First-principles data

Li2Ba2ThSe5 [C2/m] | r²SCAN+rVV10 | elastic stiffness constant C46: 4.8 GPa
triuranium octoxide [Cmmm] | r²SCAN+U | elastic stiffness constant C11: 281 GPa | elastic stiffness constant C12: 149 GPa | elastic stiffness constant C13: 31.7 GPa | elastic stiffness constant C22: 401 GPa | elastic stiffness constant C23: 40.9 GPa | elastic stiffness constant C33: 537 GPa
Al2Cu3Y [Cmmm] | r²SCAN | elastic stiffness constant C11: 202 GPa | elastic stiffness constant C12: 72.0 GPa | elastic stiffness constant C13: 57.7 GPa | elastic stiffness constant C22: 183 GPa | elastic stiffness constant C23: 77.8 GPa | elastic stiffness constant C33: 231 GPa
Y3Si2 [Immm] | r²SCAN | elastic stiffness constant C11: 146 GPa | elastic stiffness constant C12: 50.3 GPa | elastic stiffness constant C13: 52.9 GPa | elastic stiffness constant C22: 160 GPa | elastic stiffness constant C23: 37.1 GPa | elastic stiffness constant C33: 69.5 GPa
Y6In3O2 [I4/mmm] | r²SCAN | elastic stiffness constant C11: 108 GPa | elastic stiffness constant C12: 59.5 GPa | elastic stiffness constant C13: 48.1 GPa | elastic stiffness constant C33: 104 GPa | elastic stiffness constant C44: 28.6 GPa | elastic stiffness constant C66: 62.7 GPa
Hf2Mg3Ni2 [Cmmm] | r²SCAN | elastic stiffness constant C11: 121 GPa | elastic stiffness constant C12: 54.4 GPa | elastic stiffness constant C13: 78.6 GPa | elastic stiffness constant C22: 103 GPa | elastic stiffness constant C23: 17.1 GPa | elastic stiffness constant C33: 147 GPa
Ni3Rh3Zr2 [Pmmm] | r²SCAN | elastic stiffness constant C44: 123 GPa | elastic stiffness constant C55: 118 GPa | elastic stiffness constant C66: 131 GPa
Mg5Sc [Cmmm] | r²SCAN | elastic stiffness constant C44: 39.2 GPa | elastic stiffness constant C55: 38.1 GPa | elastic stiffness constant C66: 51.5 GPa
MnSe3Zr [P21/m] | r²SCAN+rVV10 | elastic stiffness constant C11: 74.1 GPa | elastic stiffness constant C12: 23.8 GPa | elastic stiffness constant C13: 36.7 GPa | elastic stiffness constant C22: 104 GPa | elastic stiffness constant C23: 26.1 GPa | elastic stiffness constant C33: 102 GPa
Bi2PdPt2 [R-3m] | r²SCAN | elastic stiffness constant C11: 152 GPa | elastic stiffness constant C12: 115 GPa | elastic stiffness constant C13: 94.4 GPa | elastic stiffness constant C33: 166 GPa | elastic stiffness constant C44: 42.8 GPa | elastic stiffness constant C14: 9.9 GPa
CaAgBiTe3 [P21/m] | r²SCAN+rVV10 | elastic stiffness constant C44: 12.9 GPa | elastic stiffness constant C55: 15.9 GPa | elastic stiffness constant C66: 30.7 GPa | elastic stiffness constant C15: -2.3 GPa | elastic stiffness constant C25: -1.0 GPa | elastic stiffness constant C35: -3.0 GPa
Ge3Te4 [R-3m] | r²SCAN+rVV10 | elastic stiffness constant C11: 58.0 GPa | elastic stiffness constant C12: 48.4 GPa | elastic stiffness constant C13: 28.3 GPa | elastic stiffness constant C33: 37.4 GPa | elastic stiffness constant C44: 7.4 GPa | elastic stiffness constant C14: -1.2 GPa
AsRb2Tl [P21/m] | r²SCAN+rVV10 | elastic stiffness constant C44: 13.0 GPa | elastic stiffness constant C55: 6.9 GPa | elastic stiffness constant C66: 4.9 GPa | elastic stiffness constant C15: -1.1 GPa | elastic stiffness constant C25: 1.8 GPa | elastic stiffness constant C35: -0.8 GPa
FeNi2O6Pd [R3] | r²SCAN+U | elastic stiffness constant C15: -25.2 GPa
AgCu3 [P4/nmm] | r²SCAN | elastic stiffness constant C11: 201 GPa | elastic stiffness constant C12: 94.9 GPa | elastic stiffness constant C13: 133 GPa | elastic stiffness constant C33: 153 GPa | elastic stiffness constant C44: 75.5 GPa | elastic stiffness constant C66: 42.6 GPa
P4Sr3Zn2 [C2/m] | r²SCAN | elastic stiffness constant C44: 43.2 GPa | elastic stiffness constant C55: 38.1 GPa | elastic stiffness constant C66: 32.2 GPa | elastic stiffness constant C15: 2.3 GPa | elastic stiffness constant C25: -1.1 GPa | elastic stiffness constant C35: 7.9 GPa